Calculated properties

Calculations on the 180° domain wall on the (21-30) plane in wurtzite Zn₀.₆₆₇Mg₀.₃₃₃O (IDB* domain wall, kink-to-kink distance 2½ cells, step carried by the kinks already present, one random site decoration over 216 sites) with LDA on r2SCAN+rVV10 geometries (remark: not checked against measurements) yield a domain wall formation energy (DWE) of 197 mJ/m².

Calculations on the krypton–cesium neutral-atom pair in isolation (ΔE = E_pair − ΣE_atom, lowest electronic state identified) with scalar-relativistic Hartree-Fock (remark: not checked against measurements) yield an interaction energy at a separation of 1.3 Å of 97.99 eV, an interaction energy at a separation of 1.4 Å of 72.39 eV, an interaction energy at a separation of 1.5 Å of 54.00 eV, an interaction energy at a separation of 1.6 Å of 40.34 eV, an interaction energy at a separation of 1.8 Å of 22.82 eV and an interaction energy at a separation of 2 Å of 12.97 eV.